Simulation summary

1. sapphire (aluminum oxide): r2SCAN, of the electrons alone, at long wavelengths refractive index anisotropy (Δn) 0.009, index of refraction 1.748 [expt.: size of the birefringence = 0.008 (sapphire, single crystal, at 1053 nm), refractive index = 1.769 (sapphire, at 589.3 nm, 293 K)]
2. cubic ordered Mg0.75Hg0.25Te (space group P-43m): r2SCAN, of the electrons alone, at long wavelengths refractive index anisotropy (Δn) 0.000, index of refraction 2.508
3. Ca4MnO5 (space group I4/m): HSE06, on the structure from r2SCAN+U, of the electrons alone, at long wavelengths refractive index anisotropy (Δn) 0.011, index of refraction 1.886
4. triclinic YZr5O12 (space group P1): HSE06, on the structure from r2SCAN, of the electrons alone, at long wavelengths refractive index anisotropy (Δn) 0.266, index of refraction 2.228
5. monoclinic lithium cobalt phosphate (space group Cc): HSE06, on the structure from r2SCAN+U, of the electrons alone, at long wavelengths refractive index anisotropy (Δn) 0.014, index of refraction 1.620
6. orthorhombic Ti3GeO8 (space group Amm2): r2SCANh, of the electrons alone, at long wavelengths refractive index anisotropy (Δn) 0.205, index of refraction 2.369
7. Sr2GaSbO6 (space group I4/m): r2SCANh, of the electrons alone, at long wavelengths refractive index anisotropy (Δn) 0.007, index of refraction 1.945
8. alpha-PbO2-type germania: r2SCANh, of the electrons alone, at long wavelengths refractive index anisotropy (Δn) 0.046, index of refraction 1.978 [expt.: GeO2 (amorphous): refractive index = 1.607 (at 589 nm); GeO2 (hexagonal, P3121): size of the birefringence = 0.04]
9. BaHf(PO4)2 (space group C2/m): HSE06, of the electrons alone, at long wavelengths refractive index anisotropy (Δn) 0.020, index of refraction 1.646
10. Na2Cu5Si4O14 (space group P-1): HSE06, on the structure from r2SCAN+U, of the electrons alone, at long wavelengths refractive index anisotropy (Δn) 0.163, index of refraction 1.741
11. tetragonal Cd3BeSe4 (space group I-42m): r2SCAN, of the electrons alone, at long wavelengths refractive index anisotropy (Δn) 0.027, index of refraction 2.518
12. K2Sr(SO4)2 (space group C2): r2SCAN, of the electrons alone, at long wavelengths refractive index anisotropy (Δn) 0.023, index of refraction 1.575 [expt.: K2Sr(SO4)2 (kalistrontite, R-3m): refractive index = 1.569 (at 589 nm)]
13. tetragonal hafnium silicate (space group I4_1/amd): r2SCAN, of the electrons alone, at long wavelengths refractive index anisotropy (Δn) 0.052, index of refraction 1.925
14. monoclinic rubidium trimolybdate (space group C2/c): r2SCANh, of the electrons alone, at long wavelengths refractive index anisotropy (Δn) 0.076, index of refraction 1.721
15. Ca2V2O7 (space group P-1): r2SCAN, of the electrons alone, at long wavelengths refractive index anisotropy (Δn) 0.192, index of refraction 1.943
16. In2Si2O7 (space group C2/m): r2SCANh, of the electrons alone, at long wavelengths refractive index anisotropy (Δn) 0.075, index of refraction 1.765
17. tetragonal ordered Ba0.5Ca0.5TiO3 (space group I4mm): HSE06, of the electrons alone, at long wavelengths refractive index anisotropy (Δn) 0.098, index of refraction 2.145
18. half-Heusler ScRhTe: r2SCANh, of the electrons alone, at long wavelengths refractive index anisotropy (Δn) 0.000, index of refraction 3.689
19. monoclinic La2W2O9 (space group P2_1/c): r2SCAN+U, of the electrons alone, at long wavelengths refractive index anisotropy (Δn) 0.110, index of refraction 2.158
20. tetragonal AgMgGaSe3 (space group I-42d): r2SCAN, of the electrons alone, at long wavelengths refractive index anisotropy (Δn) 0.080, index of refraction 2.484
21. orthorhombic BaSi6N8 (space group Imm2): r2SCAN, of the electrons alone, at long wavelengths refractive index anisotropy (Δn) 0.050, index of refraction 2.104
22. orthorhombic magnesium metasilicate (space group Pbcn): r2SCAN0, of the electrons alone, at long wavelengths refractive index anisotropy (Δn) 0.003, index of refraction 1.600 [expt.: size of the birefringence = 0.01 (protoenstatite, at 589 nm); MgSiO3 (enstatite): refractive index = 1.66 (at 589 nm, single listed value)]
23. rhombohedral ordered Ba1.5Sr0.5MgTeO6 (space group R3m): r2SCAN, of the electrons alone, at long wavelengths refractive index anisotropy (Δn) 0.001, index of refraction 1.916
24. monoclinic sodium orthoantimonate (space group P2/c): r2SCANh, of the electrons alone, at long wavelengths refractive index anisotropy (Δn) 0.116, index of refraction 1.703